* MgSc2InN in P4/mmm, neutral H interstitial, 30-atom cell: BEEF-vdW DOS within ~0.4 eV of E_F 0.269 states/eV per atom
* BaRhPdBi₂ in P-1, Sb dopant on a Bi site (5-fold site), 1 in 12: r²SCAN DOS within ~0.4 eV of E_F 0.573 states/eV per atom
* β-ZrSi in Cmcm, Ni dopant on a Si site, 1 in 12: GGA-PBEsol DOS within ~0.4 eV of E_F 0.445 states/eV per atom
* ScHf₂ZrN₄ in P2/m: HSE06 DOS within ~0.4 eV of E_F 0.243 states/eV per atom
* SrScSb in I4/mmm, neutral Sb vacancy, 30-atom cell: HSE06 DOS within ~0.4 eV of E_F 0.856 states/eV per atom
* Ti₅GaSi₂ in I4/mcm, neutral Ti monovacancy (11-fold site), 32-atom cell: r²SCAN DOS within ~0.4 eV of E_F 1.032 states/eV per atom
* BaScO₃ in Pm-3m: HISS DOS within ~0.4 eV of E_F 0.782 states/eV per atom
* HfNb₇C₆Si₂ in P3m1, P dopant on a C site (site 2 of 6), 16.7% P: r²SCAN+SOC DOS within ~0.4 eV of E_F 0.403 states/eV per atom
* ScHfZr₆ in P-6m2, Ta dopant on a Zr site (site 1 of 2), 1 in 18: GGA-PBEsol DOS within ~0.4 eV of E_F 0.990 states/eV per atom
* Mg₃RhPd₂Ga₃ in P-62m: r²SCAN DOS within ~0.4 eV of E_F 0.389 states/eV per atom
* CuAuSn in F-43m, neutral Sn monovacancy, 24-atom cell: GGA-PBEsol (remark: doubtful) DOS within ~0.4 eV of E_F 0.375 states/eV per atom
* Sc₃MoN₄ in P2/c, neutral Mo monovacancy, 32-atom cell: TM DOS within ~0.4 eV of E_F 0.204 states/eV per atom